Simulation summary

monoclinic AlInNb2O8 (Cm, No. 8) was studied in r2SCAN meta-GGA, where its volume per atom equals 13.1 Å^3/atom.